With DFT-PBE, we obtain for the (10-10) surface of Zr2CN (P-3m1) (11.2 Å film) a density of states within about 0.2 eV of the Fermi level of 0.538 states/eV per atom. With LDA (VWN), we obtain for a (001)-oriented slab of Au2Sc (thickness ≈ 13 Å, Li substituted for the outermost Au) (remark: doubtful) a density of states within about 0.2 eV of the Fermi level of 0.531 states/eV per atom. Calculations on a LaRuSi3(1 0 0) slab (I4mm) (film thickness 8.5 Å) with rev-vdW-DF2 yield a density of states within about 0.2 eV of the Fermi level of 0.443 states/eV per atom. Calculations on a CN2NbTi2(0 1 0) slab (Imm2) (film thickness 4.3 Å) with DFT-PBEsol (remark: doubtful) yield a density of states within about 0.2 eV of the Fermi level of 0.460 states/eV per atom. Calculations on the (11-20) surface of WC-type NbN (P-6m2) (5.9 Å film) with rev-vdW-DF2 yield a density of states within about 0.2 eV of the Fermi level of 0.619 states/eV per atom. With PW91, we obtain for a Hg2Na(10-10) slab (P6/mmm) (film thickness 17.9 Å) a density of states within about 0.2 eV of the Fermi level of 0.385 states/eV per atom. With DFT-PBEsol, we obtain for the (010) surface of Au3In2Sb (C2/m) (7.9 Å film) (remark: doubtful) a density of states within about 0.2 eV of the Fermi level of 0.452 states/eV per atom. Calculations on a ClCu2N2Sc(11-20) slab (P-6m2) (film thickness 7.9 Å) with DFT-PBEsol yield a density of states within about 0.2 eV of the Fermi level of 0.740 states/eV per atom.